Calculated properties

an InLi2RbCl6(11-20) slab [R-3] (thickness t = 6.4 Å) was studied in HSE06, where its theoretical minimum direct band gap equals 4.770 eV.

Within PET-MAD-S 1.6 (machine-learned potential), Ga3InAsSb3 [Cm] is found to have a polycrystalline shear modulus in the Voigt-Reuss-Hill approximation of 24.94 GPa, an E_Hill of 63.13 GPa, a VRH Poisson's ratio of 0.265, an isotropic aggregate VP of 3.406 km s⁻¹, an aggregate shear-wave velocity VS of 1.925 km s⁻¹ and a Debye characteristic temperature from elastic data of 222.3 K.

a PdCs2H4(100) slab [P42/mnm] (thickness t = 9.2 Å) was studied in WC, where its surface energy γ equals 0.19 J m⁻².

A Mn dopant on a Co site (12-fold site) in Co9GdSi2 [I41/amd] (on 1 of 18 sublattice sites) was studied in GAM (remark: doubtful: it includes the strain energy of another functional's geometry), where its ΔE_sub equals -0.47 eV.